Calculated properties

With r2SCAN on HSE06 geometries, we obtain for the H_i-La_Zr associate in monoclinic ZrO2 (charge +1, spin 1/2, about C1 symmetry, nucleus: Zr with 7 O at 2.01 to 2.37 Å, 2.13 Å from the atom with the most spin) (remark: a lower, rearranged state exists) an e²qQ/h (⁹¹Zr) of -44.9 MHz and a Voronoi spin population of the atom of -0.013 electrons.

With DD-PBE0 on HSE06 geometries, we obtain for the Sr_Hf-Sr_Hf associate in ordered Hf0.5Zr0.5O2 in Pc (polar orthorhombic phase, Hf and Zr in alternate (001) planes, charge -1, spin 1/2, about C1 symmetry, nucleus: Zr with 7 O at 2.03 to 2.38 Å, 2.11 Å from the atom with the most spin) (remark: this charge is never the stable one; the sign means little, as η is near 1) an e²qQ/h (⁹¹Zr) of -21.9 MHz.